Compound, Space group, System, Method, N(E) within ~0.4 eV of EF [states/eV per atom], Spin polarization P close to the Fermi level [%], Total magnetization of the cell [μB], Maximum spin magnetic moment on a single atom [μB]
LiSr3IrO6, R-3c, "Ru-for-Ir substitution, substitution level 1/4", PBEsol, 0.345, -40.41, 8.98, 1.565